Calculated properties

crystal	space group	method	result
SmSbO4	P2_1/c	r²SCAN	b-axis hole mass mh,b 4.5 m_e; valence-band hole effective mass at an angle of 2° to the reciprocal axis c* 6.4 m_e; hole effective mass at 2 degrees from the crystallographic a direction 17 m_e
Cu2MnAsO6	P1	r2SCAN+U	hole effective mass at 10° from the c axis 2.6 m_e; hole effective mass at 14 degrees from the crystallographic a direction 3.4 m_e; hole effective mass at 9° from the normal to the ac plane 16 m_e
PrYCu2O2S2	P4mm	r²SCAN	in-plane (ab) hole effective mass 0.97 m_e; m*h,∥c 4.6 m_e
Rb6US6 (rubidium uranium sulfide)	R-3	r2SCAN+rVV10	in-plane (ab) hole effective mass 3.4 m_e; m*h,∥c 5.2 m_e
Ag6TeS2	C2/c	r²SCAN	hole effective mass at 9° from the c axis 0.14 m_e; b-axis hole mass mh,b 1.3 m_e; hole effective mass at 9° from the a* axis 5.0 m_e
Tl2ZrBr6 (thallium zirconium bromide)	R-3	r2SCAN+rVV10	in-plane (ab) hole effective mass 1.6 m_e; m*h,∥c 4.8 m_e
Cr2VMoO6 (chromium vanadium molybdenum oxide)	R3	r2SCAN+U	in-plane (ab) hole effective mass 6.7 m_e; m*h,∥c 5.5 m_e
Rb3InOS2	C2/m	r2SCAN+rVV10	hole effective mass along a direction 6° from [101] 2.4 m_e; b-axis hole mass mh,b 13 m_e; hole effective mass along a direction 18° from [10−1] 14 m_e
LaCu2O4	I41/a	r²SCAN	in-plane (ab) hole effective mass 30 m_e; m*h,∥c 6.7 m_e
Ce3CrN6 (cerium chromium nitride)	Cmc2_1	r²SCAN	m*h,∥c 1.2 m_e; b-axis hole mass mh,b 5.4 m_e; hole effective mass along [100] 9.0 m_e
Tl3La2AcS6 (thallium lanthanum actinium sulfide)	C2/m	r2SCAN+rVV10	hole effective mass mh* normal to the (001) plane 0.30 m_e; hole effective mass along [100] 0.59 m_e; b-axis hole mass mh,b 0.59 m_e
Y2(CN2)3	R-3c	r²SCAN	in-plane (ab) hole effective mass 3.7 m_e; m*h,∥c 2.1 m_e